1. α-cristobalite SiO2(101) with 4.9 single silanols per nm², band of the rock of CH3 bonded to N (mixed with the antisymmetric N-C stretch of CH3 bonded to N; the 3rd highest in wavenumber of 3 such; one mode per cell) at the reacting site after the step Zn-O-H* + Hf(NMe2)4 → Zn-O-Hf(NMe2)3* + HNMe2 (earlier: ZnMe2 binds at O-H and loses Me as CH4, then H2O replaces the grafted group's Me with OH, releasing CH4), 1.6 nm² cell: rev-vdW-DF2 (remark: such values missed their lab check in r2SCAN+rVV10; the product may have lower forms) harmonic wavenumber 1033 cm-1